Compound, System, Theory, Remark, Result
bromine-doped CdTe (F-43m) with a dopant concentration of 9.0×10²⁰ atoms/cm³ (6.25% of the tellurium replaced), "ordered neutral dopants, r2SCAN+rVV10 lattice parameters of the pristine host, spin-orbit coupling neglected", LAK on r2SCAN geometries, the same calculation in HSE06 missed its lab check, "calculated E_g(doped) − E_g(undoped), taken between host-like band edges -0.097 eV"
wurtzite CdS (P63mc) with Cl on 6.25% of the S sites (1.2×10²¹ cm⁻³), "periodic array of neutral dopants, at the undoped r2SCAN+rVV10 lattice, no spin-orbit coupling", DFT-r2SCAN, the same calculation in HSE06 missed its lab check, "calculated E_g(doped) − E_g(undoped), taken between host-like band edges -0.104 eV"
silicon-doped InSb (F-43m) with a dopant concentration of 4.5×10²⁰ atoms/cm³ (3.12% of the antimony replaced), "ordered neutral dopants, r2SCAN+rVV10 lattice parameters of the pristine host, spin-orbit coupling neglected", DFT-r2SCAN, the same calculation in HSE06 missed its lab check, "calculated E_g(doped) − E_g(undoped), taken between host-like band edges 0.001 eV"
"α-phase Ga₂O₃ (R-3c) where Nb occupies 1.56% of the Ga sites, dopant density 6.5 × 10²⁰ cm⁻³", "periodic dopants in charge state q = 0, undoped lattice parameters from r2SCAN, w/o SOC", TASK on r2SCAN geometries, the same calculation in HSE06 missed its lab check; other states lie between the host-like edges, "calculated E_g(doped) − E_g(undoped), taken between host-like band edges 0.069 eV"
2H-MoS₂ (P63/mmc) with a substitutional Br_S density of 3.7×10²⁰ cm⁻³ (1% of the S sublattice), "bulk van der Waals crystal, ordered neutral dopants, lattice fixed at undoped-host r2SCAN+rVV10 values, m (Cs) site, without spin-orbit coupling", TASK on r2SCAN+rVV10 geometries, "not checked against measurements; another form is close in energy, and other methods may prefer it; other states lie between the host-like edges; the band edge that is followed isn't the host's outermost in this method", "calculated E_g(doped) − E_g(undoped), taken between host-like band edges -0.011 eV"
"ZnO:Ti (P63mc, [Ti] = 2.6×10²¹ cm⁻³, 6.25% of Zn sites)", "periodic array of neutral dopants, undoped r2SCAN lattice, site symmetry m, no SOC", HSE06 on r2SCAN geometries, "this method missed its lab check; another form is close in energy, and other methods may prefer it", "calculated E_g(doped) − E_g(undoped), taken between host-like band edges -0.187 eV"
beryllium-doped AlP (F-43m) with a dopant concentration of 7.6×10²⁰ atoms/cm³ (3.12% of the aluminum replaced), "periodic dopants in charge state q = 0, undoped lattice parameters from r2SCAN, w/o SOC", HSE06 on r2SCAN geometries, this method missed its lab check, "calculated E_g(doped) − E_g(undoped), taken between host-like band edges -0.040 eV"
SiGe (F-43m) with Mg on 6.25% of the Si sites (1.5×10²¹ cm⁻³), "ordered alloy, periodic array of neutral dopants, at the undoped r2SCAN lattice, no spin-orbit coupling", LAK on r2SCAN geometries, the same calculation in HSE06 missed its lab check, "calculated E_g(doped) − E_g(undoped), taken between host-like band edges -0.305 eV"
phosphorus-doped InAs (F-43m) with a dopant concentration of 5.6×10²⁰ atoms/cm³ (3.12% of the arsenic replaced), "ordered neutral dopants, r2SCAN+rVV10 lattice parameters of the pristine host, spin-orbit coupling neglected", TASK on r2SCAN geometries, the same calculation in HSE06 missed its lab check, "calculated E_g(doped) − E_g(undoped), taken between host-like band edges 0.014 eV"
In2O3 (Ia-3) with Ce on 3.12% of the In sites (9.5×10²⁰ cm⁻³), "periodic array of neutral dopants, site beside 6 O, at the undoped r2SCAN lattice, site symmetry 2, no spin-orbit coupling", DFT-r2SCAN, "the same calculation in HSE06 missed its lab check; another form is close in energy, and other methods may prefer it; dopant states pin the Fermi level, so the carrier count is an estimate", "calculated E_g(doped) − E_g(undoped), taken between host-like band edges 0.140 eV"
4H-SiC (space group P6₃mc) in which Pb replaces 2.78% of the Si atoms (1.3×10²¹ cm⁻³), "periodic neutral impurity centers of 3m symmetry, hexagonal site with a first shell of 4 C, pristine r2SCAN lattice vectors, non-SOC calculation", HSE06 on r2SCAN geometries, "this method missed its lab check; another form is close in energy, and other methods may prefer it", "calculated E_g(doped) − E_g(undoped), taken between host-like band edges -0.047 eV"
tellurium-doped GaAlAs₂ (P-4m2) with [Te_As] = 1.4×10²¹ cm⁻³ (6.25% of that sublattice), "ordered alloy, neutral dopants in a periodic supercell, undoped r2SCAN lattice parameters, without SOC", TASK on r2SCAN geometries, the same calculation in HSE06 missed its lab check, "calculated E_g(doped) − E_g(undoped), taken between host-like band edges 0.007 eV"
"GaN:In (P63mc, [In] = 2.7×10²¹ cm⁻³, 6.25% of Ga sites)", "periodic dopants in charge state q = 0, undoped lattice parameters from r2SCAN, w/o SOC", LAK on r2SCAN geometries, the same calculation in HSE06 missed its lab check, "calculated E_g(doped) − E_g(undoped), taken between host-like band edges -0.143 eV"
β-Ga₂O₃ (C2/m) containing Bi_Ga defects at 6.3×10²⁰ cm⁻³ (1.67% of all Ga sites), "periodically repeated neutral dopants, site with 6 O neighbors, r2SCAN lattice constants of the pristine host, no SOC", LAK on r2SCAN geometries, not checked against measurements; other states lie between the host-like edges, "calculated E_g(doped) − E_g(undoped), taken between host-like band edges 0.174 eV"
"cubic SrTiO₃:F (Pm-3m) with F_O on 1.23% of O sites, 6.2×10²⁰ cm⁻³", "periodic dopants in charge state q = 0, undoped lattice parameters from r2SCAN, w/o SOC", LAK on r2SCAN geometries, the same calculation in HSE06 missed its lab check; forms that distort the whole host were lower, "calculated E_g(doped) − E_g(undoped), taken between host-like band edges 0.079 eV"
Zn₂SnO₄ (P₄₁₂₂) doped to 1.5×10²¹ cm⁻³ with Ge on the Sn sublattice (12.5% of sites), "periodic dopants in charge state q = 0, undoped lattice parameters from r2SCAN, w/o SOC", TASK on r2SCAN geometries, the same calculation in HSE06 missed its lab check, "calculated E_g(doped) − E_g(undoped), taken between host-like band edges -0.016 eV"
InGaZnO₄ (R3m) containing 1.4×10²¹ cm⁻³ of Se_Ga defects (11.1% of Ga sites), "crystal with separate Ga and Zn layers, neutral dopants in a periodic supercell, undoped r2SCAN lattice parameters, C_s site symmetry, without SOC", HSE06 on r2SCAN geometries, "not checked against measurements; another form is close in energy, and other methods may prefer it; other states lie between the host-like edges", "calculated E_g(doped) − E_g(undoped), taken between host-like band edges 0.358 eV; energy separation of filled and empty bands in the doped crystal at the calculated k-points 1.990 eV"
zirconium-doped 2H-MoS₂ (P63/mmc) at a doping concentration of 2.3×10²¹ cm⁻³ (12.5% of Mo sites), "non-SOC calculation, bulk layered phase, ordered array of charge-neutral dopants, undoped lattice constants from r2SCAN+rVV10", TASK on r2SCAN+rVV10 geometries, the same calculation in HSE06 missed its lab check; the band edge that is followed isn't the host's outermost in this method, "calculated E_g(doped) − E_g(undoped), taken between host-like band edges -0.262 eV"
germanium-doped InAlP₂ (P-4m2) with [Ge_Al] = 1.4×10²¹ cm⁻³ (12.5% of that sublattice), "ordered alloy, neutral dopants in a periodic supercell, undoped r2SCAN lattice parameters, without SOC", LAK on r2SCAN geometries, not checked against measurements; other states lie between the host-like edges, "calculated E_g(doped) − E_g(undoped), taken between host-like band edges -0.016 eV"
α-Ga2O3 (R-3c) with Ti on 1.56% of the Ga sites (6.5×10²⁰ cm⁻³), "periodic array of neutral dopants, at the undoped r2SCAN lattice, site symmetry 1, no spin-orbit coupling", LAK on r2SCAN geometries, "the same calculation in HSE06 missed its lab check; another form is close in energy, and other methods may prefer it; other states lie between the host-like edges", "calculated E_g(doped) − E_g(undoped), taken between host-like band edges 0.060 eV"
4H-SiC (space group P6₃mc) in which Mg replaces 2.78% of the C atoms (1.3×10²¹ cm⁻³), "periodic array of neutral dopants, site beside 4 Si (quasi-cubic), at the undoped r2SCAN lattice, site symmetry 1, no spin-orbit coupling", TASK on r2SCAN geometries, "not checked against measurements; another form is close in energy, and other methods may prefer it; other states lie between the host-like edges", "calculated E_g(doped) − E_g(undoped), taken between host-like band edges 0.282 eV"
2H-WS₂ (P63/mmc) with a substitutional F_S density of 7.7×10²⁰ cm⁻³ (2.08% of the S sublattice), "bulk van der Waals crystal, ordered neutral dopants, lattice fixed at undoped-host r2SCAN+rVV10 values, m (Cs) site, without spin-orbit coupling", LAK on r2SCAN+rVV10 geometries, "not checked against measurements; another form is close in energy, and other methods may prefer it; other states lie between the host-like edges", "calculated E_g(doped) − E_g(undoped), taken between host-like band edges 0.004 eV"
sulfur-doped GaAlAs₂ (P-4m2) with [S_As] = 1.4×10²¹ cm⁻³ (6.25% of that sublattice), "ordered alloy, neutral dopants in a periodic supercell, undoped r2SCAN lattice parameters, without SOC", TASK on r2SCAN geometries, the same calculation in HSE06 missed its lab check, "calculated E_g(doped) − E_g(undoped), taken between host-like band edges -0.031 eV"
InGaZnO₄ (R3m) containing 1.4×10²¹ cm⁻³ of B_In defects (11.1% of In sites), "crystal with separate Ga and Zn layers, neutral dopants in a periodic supercell, undoped r2SCAN lattice parameters, C_s site symmetry, without SOC", LAK on r2SCAN geometries, "the same calculation in HSE06 missed its lab check; another form is close in energy, and other methods may prefer it", "calculated E_g(doped) − E_g(undoped), taken between host-like band edges -0.070 eV"